PdTiSi2(010) (Pmc2_1, no. 26), t_film = 14.3 Å; PBEsol; density of states within about 0.2 eV of the Fermi level: 0.584 states/eV per atom
B2 RuAl (Pm-3m), (110) surface, 6.3 Å film; PBE; density of states within about 0.2 eV of the Fermi level: 0.889 states/eV per atom
rock-salt LaSe(110), t_film = 17.0 Å; r2SCAN+D3(BJ); density of states within about 0.2 eV of the Fermi level: 0.679 states/eV per atom
RuFe(001) (Fd-3m, no. 227), t_film = 3.7 Å; PBEsol (remark: not the ground state); density of states within about 0.2 eV of the Fermi level: 1.427 states/eV per atom; spin polarisation near the Fermi level: -3.08 %; largest spin moment on one atom: 2.528 μB
Al4Ag(10-11) (R-3m, no. 166), t_film = 5.0 Å; vdW-DF2 (remark: doubtful); density of states within about 0.2 eV of the Fermi level: 0.469 states/eV per atom
ordered Ta0.5Nb1.5Mo(11-20) (P-3m1, no. 164), t_film = 4.6 Å; PBE; density of states within about 0.2 eV of the Fermi level: 1.285 states/eV per atom
CoCu (P-3m1), (10-10) surface, 6.5 Å film; RPBE; density of states within about 0.2 eV of the Fermi level: 0.792 states/eV per atom; spin polarisation near the Fermi level: -60.28 %; largest spin moment on one atom: 1.814 μB
ordered W0.5Mo0.5N(100) (Pnnm, no. 58), t_film = 4.9 Å; PBE; density of states within about 0.2 eV of the Fermi level: 0.413 states/eV per atom
NaCl-type InAs(001), t_film = 8.5 Å; rSCAN; density of states within about 0.2 eV of the Fermi level: 0.559 states/eV per atom
PtGe2, (010) film, about 12 Å thick, with Ti for the outermost Ge; PBEsol; density of states within about 0.2 eV of the Fermi level: 0.697 states/eV per atom
TiGeSi(110) (Fdd2, no. 43), t_film = 10.6 Å; r²SCAN; density of states within about 0.2 eV of the Fermi level: 0.441 states/eV per atom
MgNi2Sn (Fm-3m); PBE; density of states within about 0.2 eV of the Fermi level: 0.514 states/eV per atom; mean Fermi velocity: 6.399 10⁵ m/s